According to r2SCAN+rVV10, the reaction O-H* + Zr(NMe2)4 → O-Zr(NMe2)3* + HNMe2 (first ligand exchange) on hydroxylated monoclinic ZrO2(-111), with 2.3 terminal OH, 2.3 bridging OH and 2.3 H2O per nm² (1.33 nm² cell) (remark: this method missed its lab check on barriers; a barrierless path may exist; a lower path may exist; includes a rearrangement after desorption; other bonds change too) has an overall barrier (largest rise from any state to a later one, desorption included) of 0.01 eV.
According to ωB97M-V//r2SCAN+rVV10, the reaction O-H* + O-SiH2(NHtBu)* → (O)2SiH2* + tBuNH2 (later ligand exchange; following O-H* + SiH2(NHtBu)2 → O-SiH2(NHtBu)* + tBuNH2; the grafted Si is bonded to one O of the surface) on OH-terminated amorphous SiO2 (4.1 OH/nm²) (surface cell area 1.45 nm²) (remark: r2SCAN+rVV10 missed its lab check on barriers; may be largely strain; one patch of a glass that a learned potential made; the path ends above the lowest product, and the step's own rise may be far lower) has an overall barrier (largest rise from any state to a later one, desorption included) of 0.82 eV.
According to rev-vdW-DF2, Cl diffusion toward the bulk at the Si/Ti-terminated (131) face of TiSi2 in the C54 phase (axes a < b < c, 1.4 Cl atoms/nm², from its most stable site on the surface to that 2.15 to 4.3 Å deep) (remark: not checked against measurements; the saddle leads to a state with a displaced host atom) has an overall barrier (without zero-point energy) of 6.42 eV.
According to BEEF-vdW on rescaled rev-vdW-DF2 geometries, carbon outdiffusion at the molybdenum (100) surface (1.3 C atoms/nm², from the most stable subsurface site within 2.15 Å of the surface to the most stable surface site) (remark: the same calculation in rev-vdW-DF2 missed its lab check) has an overall barrier (without zero-point energy) of 2.12 eV.
According to rev-vdW-DF2, outward diffusion of B at the Al/Rh-terminated RhAl(110) surface (1.3 B atoms/nm², from its most stable site up to 2.15 Å deep to that on the surface) (remark: not checked against measurements; run without spin, though it may be magnetic) has an overall barrier (without zero-point energy) of 0.20 eV, a zero-point correction to the barrier of 0 eV and a rate prefactor (300 °C) of 6.3e+12 s⁻¹.
At the HSE06-D3(BJ)//r2SCAN+rVV10 level, the etch step *Ti + *OH + HCl(g) → *Ti-Cl + H2O(g) (HCl turning OH into H2O) on hydroxylated anatase TiO2(001), with 4.7 terminal OH per nm² (1.28 nm² cell) (remark: not checked against measurements; a better way to the gas may need less) shows an overall barrier (largest rise from any state to a later one, desorption included) of 1.89 eV.
At the r2SCAN+rVV10 level, the ligand transfer F* + SiCl(CH3)3 → Cl* + SiF(CH3)3, which hands Cl to a top Hf atom (originally bonded to 6 F) on (100)-oriented HfF4 surface (surface unit cell of 1.52 nm²) (remark: this method missed its lab check on barriers; a more strongly bound state lies off this path) shows an overall barrier (largest rise from any state to a later one, desorption included) of 1.00 eV.
At the RPBE//r2SCAN+rVV10 level, the ligand transfer F* + GeCl4 → Cl* + GeFCl3, which hands Cl to a top Ga atom (originally bonded to 5 F) on GaF3(01-12) surface at its five-coordinated site (surface unit cell of 2.01 nm²) (remark: r2SCAN+rVV10 missed its lab check on barriers; a more strongly bound state lies off this path; the ligand ends on another atom) shows an overall barrier (largest rise from any state to a later one, desorption included) of 1.11 eV.
According to ωB97M-V//r2SCAN+rVV10, the reaction O-H* + AlCl3 → O-AlCl2* + HCl (first ligand exchange) on hydroxylated β-Ga2O3(010), with 5.8 terminal OH and 5.8 bridging OH per nm² (1.37 nm² cell) (remark: r2SCAN+rVV10 missed its lab check on barriers; a lower path may exist; the path ends above the lowest product, and the step's own rise may be far lower; the saddle may be that of another motion) has an overall barrier (largest rise from any state to a later one, desorption included) of 1.53 eV.
At the r2SCAN+rVV10 level, the etch step (*Ge)GeF3 + HCl(g) → *GeH + GeClF3(g) (HCl breaking the last Ge-Ge back bond; once the site has reacted with 2 F2) on Ge(100)-(2×1), with one F on each dimer atom (1.28 nm² cell) (remark: this method missed its lab check on barriers; a better way to the gas may need less; other bonds change too) shows an overall barrier (largest rise from any state to a later one, desorption included) of 1.80 eV.
According to r2SCAN+rVV10, the etch step *TaF2 + *F → TaF3(g) (the Ta is an adatom, and takes F from the terrace) on Ta(110) with a terrace F coverage of 0.8 nm⁻² (surface unit cell of 1.23 nm²) (remark: not checked against measurements; a structure isn't fully relaxed) has an overall barrier (largest rise from any state to a later one, desorption included) of 4.73 eV.
According to rev-vdW-DF2, O migration toward the interior of RuAl at its Al/Ru-terminated (110) facet (1.3 × 10¹⁴ O atoms/cm², from the preferred adsorption site to the preferred site up to 2.15 Å below the surface) (remark: not checked against measurements) has an overall barrier (without zero-point energy) of 2.05 eV, a zero-point correction to the barrier of -0.02 eV and a rate prefactor (300 °C) of 7.8e+12 s⁻¹.
At the RPBE//r2SCAN+rVV10 level, the reaction O-AlMe(OiPr)* + OH → O-Al(OH)(OiPr)* + Me (ligand's substitution by a radical; following O-H* + AlMe2(OiPr) → O-AlMe(OiPr)* + CH4; the grafted Al is bonded to one O and one OH of the surface) on hydroxylated α-Al2O3(0001), with 15.3 bridging OH per nm² (1.37 nm² cell) (remark: not checked against measurements; no saddle was found) shows an overall barrier (largest rise from any state to a later one, desorption included) of 0.00 eV.
According to r2SCAN+rVV10 on rescaled rev-vdW-DF2 geometries, oxygen outdiffusion at the titanium (0001) surface (O areal density 1.9 nm⁻², from the energetically preferred site 2.15–4.3 Å below the surface to that in the top 2.15 Å) (remark: the same calculation in rev-vdW-DF2 missed its lab check; magnetic, but relaxed without spin; a lower route may have been missed) has an overall barrier (without zero-point energy) of 2.32 eV.
At the RPBE//r2SCAN+rVV10 level, the ligand transfer F* + BCl3 → Cl* + BFCl2, which hands Cl to a top La atom (originally bonded to 9 F) on LaF3(0001) (1.33 nm² cell) (remark: r2SCAN+rVV10 missed its lab check on barriers; a more strongly bound state lies off this path) shows an overall barrier (largest rise from any state to a later one, desorption included) of 0.34 eV.
At the RPBE//r2SCAN+rVV10 level, the ligand transfer F* + Al(C2H5)3 → C2H5* + AlF(C2H5)2, which hands C2H5 to a top Hf atom (originally bonded to 5 F and 1 O) on amorphous HfO2 with 6.7 F per nm² (1.19 nm² cell) (remark: r2SCAN+rVV10 missed its lab check on barriers; a higher saddle may lie on the way; a lower path may exist; a more strongly bound state lies off this path; one patch of a glass that a learned potential made; the barrier may be largely the molecule's release from another site; the surface is metastable, as it has a lower form) shows an overall barrier (largest rise from any state to a later one, desorption included) of 1.05 eV.
According to r2SCAN+rVV10, the etch step *RhF3 + *F → RhF4(g) (the Rh is an adatom, and takes F from the terrace) on Rh(111) with 1.0 F per nm² on its terrace (0.99 nm² cell) (remark: not checked against measurements; a higher saddle may lie on the way; r2SCAN+rVV10's magnetism here may be an artefact; the open-shell product is less sure) has an overall barrier (largest rise from any state to a later one, desorption included) of 4.30 eV.
At the RPBE on rescaled rev-vdW-DF2 geometries level, diffusion of subsurface H toward the Si-terminated Mo3Si(110) surface (least strongly bound atom of the H adlayer (10.3 nm⁻², 7 per cell), from its lowest-energy site within 2.15 Å below the surface to its lowest-energy adsorption site, other adatoms remaining on the surface) (remark: not checked against measurements; a lower route may have been missed) shows an overall barrier (without zero-point energy) of 0.39 eV.
According to RPBE//r2SCAN+rVV10, the ligand transfer F* + Si(CH3)3(NMe2) → NMe2* + SiF(CH3)3, which hands NMe2 to a top Al atom (originally bonded to 5 F) on α-AlF3(01-12) at its fivefold site (1.92 nm² cell) (remark: r2SCAN+rVV10 missed its lab check on barriers; the product has a lower form) has an overall barrier (largest rise from any state to a later one, desorption included) of 1.85 eV.
According to r2SCAN+rVV10, the etch step *Ga + *OH + HCl(g) + H2O(g) → *Ga-Cl + H2O(g) + H2O(g) (HCl turning OH into H2O, with H2O as the proton's relay) on GaAs(110) with Ga–OH and As–H termination, one ligand per top-layer atom (surface unit cell of 1.35 nm²) (remark: not checked against measurements; a better way to the gas may need less; a higher saddle may lie on the way; a lower path may exist; the saddle covers only a later part of the step; the saddle may be that of another motion; the surface is metastable, as it has a lower form) has an overall barrier (largest rise from any state to a later one, desorption included) of 1.41 eV.
At the RPBE//r2SCAN+rVV10 level, the reaction N-H* + Ti(OiPr)4 → N-Ti(OiPr)3* + iPrOH (first ligand exchange) on AlN(10-10) slab whose top Al atoms each carry one NH2 and whose top N atoms each carry one H (0.93 nm² surface cell) (remark: r2SCAN+rVV10 missed its lab check on barriers) shows an overall barrier (largest rise from any state to a later one, desorption included) of 2.63 eV.
At the BEEF-vdW on rescaled rev-vdW-DF2 geometries level, inward diffusion of H at the TiN(100) surface (1.4 H atoms/nm², from its most stable site up to 2.15 Å deep to that 2.15 to 4.3 Å deep) (remark: not checked against measurements) shows an overall barrier (without zero-point energy) of 1.04 eV.
According to r2SCAN+rVV10, the ligand transfer F* + SiCl4 → Cl* + SiFCl3, which hands Cl to a top Sc atom (originally bonded to 6 F) on ScF3(100) surface at a six-coordinate site (surface unit cell of 1.62 nm²) (remark: this method missed its lab check on barriers; a more strongly bound state lies off this path) has an overall barrier (largest rise from any state to a later one, desorption included) of 0.66 eV.
At the RPBE on rescaled rev-vdW-DF2 geometries level, diffusion of subsurface F toward the Sc-terminated ScSi(010) surface (axes c < a < b, 1.7 F atoms/nm², from its most stable site 2.15 to 4.3 Å deep to that up to 2.15 Å deep) (remark: not checked against measurements) shows an overall barrier (without zero-point energy) of 1.67 eV.